We ran LDA on LiSr2AuO4 [P4/mmm] and found that its electron effective mass m* is 0.32 m_0.

We ran r²SCAN on Fe6GeSi [P4/mmm, #123] (ferromagnetic) (remark: doubtful: it includes the strain energy of another functional's geometry) and found that its formation enthalpy is -0.07 eV per atom.

When Ge3Pd2Sc2 [Cmcm, #63] (cell parameters taken from Sc2Ni2Ge3) is calculated with r²SCAN, the N(E) within ~0.4 eV of EF is 0.387 states/eV per atom.

When OSe3Te [P1, #1] is calculated with DD-r2SCANH, the computed Eg is 1.63 eV.